{"formula": "InTe (indium monotelluride)", "sg": "Fm-3m", "case": "under biaxial strain of -1.2% in the (111) plane", "xc": "WC", "mean density of states in a window of roughly ±0.2 eV centred on E_F [states/eV per atom]": 0.477, "avg. Fermi velocity v_F [10⁵ m/s]": 9.779}
{"formula": "Au4AgSn3", "sg": "Pmm2", "xc": "PET-OMat-S (machine-learned potential)", "G_Hill [GPa]": 11.36, "aggregate Young's modulus Y (VRH) [GPa]": 32.44, "polycrystalline Poisson's ratio ν (Hill average)": 0.428, "longitudinal acoustic velocity (polycrystalline average) [km s⁻¹]": 2.831, "polycrystalline transverse sound velocity [km s⁻¹]": 1.005, "Debye temperature from elastic constants [K]": 119.4}
{"formula": "HfNbAsP", "sg": "P-6m2", "xc": "MACE-MPA-0 (machine-learned potential)", "V/N [Å3/atom]": 18}
{"formula": "ordered GeS0.5Te0.5", "sg": "Cm", "case": "under biaxial strain of -0.5% in the (001) plane", "xc": "DFT-PBEsol", "lowest optical-branch frequency at the BZ center (negative for an imaginary mode) [cm⁻¹]": 62.02, "average lattice thermal conductivity at 300 K [W/m-K]": 1.595, "κ_l,avg (300 K, no isotope scattering) [W/m-K]": 1.607}
{"formula": "Ge3C", "sg": "P-3m1", "xc": "PET-OMat-S (machine-learned potential)", "remark": "without LO-TO splitting", "highest-frequency Γ mode without LO–TO splitting [cm⁻¹]": 834}
{"formula": "chalcopyrite zinc tin nitride", "sg": "I-42d", "xc": "DFT-HSE06", "computed band gap [eV]": 1.2}
{"formula": "BeMg2Zn2Te5", "sg": "R3m", "case": "uniaxially strained by +1.2% along [1-100]", "xc": "PET-OMAD-S+D3(BJ) (machine-learned potential)", "V/N [Å3/atom]": 28}
{"formula": "ZrPt6Si4", "sg": "P-6m2", "xc": "DFT-r2SCAN", "remark": "without LO-TO splitting", "highest-frequency Γ mode without LO–TO splitting [cm⁻¹]": 449}